{"formula": "a regular Ge-Ge bond with added N near the interface of GeO2 on Ge(001)", "case": "1.1 Å into the Ge from interface 1", "xc": "r2SCAN", "remark": "one site in one model; a metastable level in HSE06; the defect moves or rebonds away from this site; includes a wider rearrangement of the stack; the same calculation in HSE06 missed its lab check", "energy of the +1/0 charge transition level above the valence-band maximum of germanium [eV]": 0.18}